First-principles data

| formula | space group | functional | remark | net magnetic moment [μB per atom] |
|---|---|---|---|---|
| Y15Ag16GaSe32 | P1 | revTPSS | - | 0.00 |
| Y7Cu16TiO32 | P1 | r²SCAN+U | the magnetic order is undecided | 0.02 |
| O5 Te1 Zn2 | C2/c | hybrid DFT (HSE06) | - | 0.00 |
| CaNiAs | I41md | DFT (r2SCAN) | - | 0.00 |
| Cu4 Ga1 Ni15 | P4/mmm | DFT (r2SCAN) | - | 0.40 |
| Te2 Tl1 Zr1 | P-3m1 | r²SCAN+rVV10 | - | 0.00 |
| P3 Sc4 Te1 | R-3m | DFT (r2SCAN) | - | 0.00 |
| Hf1 Ni1 Sb1 | Pnma | DFT (r2SCAN) | - | 0.00 |
| C1 Pb1 Zr3 | Pnma | DFT (r2SCAN) | - | 0.00 |
| Al8 As7 Bi1 | F-43m | DFT (r2SCAN) | - | 0.00 |
| Au2 Mg7 Pt2 | Imm2 | DFT (r2SCAN) | - | 0.00 |
| Al53 N54 Sb1 | R3 | DFT (r2SCAN) | - | 0.00 |
| Ni3 Sb4 Zr3 | I-43d | DFT (r2SCAN) | - | 0.00 |
| Ca7 Ge1 O48 Pt24 | Cmmm | DFT-PBEsol | - | 0.00 |
| Cu1 Ga8 In7 Sb16 | I-42m | r²SCAN+rVV10 | - | 0.00 |
| Co4 Ga3 Ge1 | Im-3m | DFT (r2SCAN) | the magnetic order is undecided | 0.00 |
| Be4 Te5 Zn1 | I-4 | r²SCAN+rVV10 | - | 0.00 |
| Ba1 O7 P2 Zn1 | P-1 | DFT (r2SCAN) | - | 0.00 |
| Ag1 K1 O6 P2 | P2$_1$/c | hybrid DFT (HSE06) | - | 0.00 |
| Ga4 K2 O7 | C2/c | r²SCAN+rVV10 | - | 0.00 |
| Ni2 Sb2 Sr1 | I4/mmm | r²SCAN+rVV10 | - | 0.00 |
| MgSc$_2$Se$_4$ spinel | - | r²SCAN+rVV10 | - | 0.00 |
| As2 Cd1 Sr2 | Cmc2$_1$ | optB86b-vdW | - | 0.00 |
| CuAu2AsSe4 | I-4 | r²SCAN+rVV10 | - | 0.00 |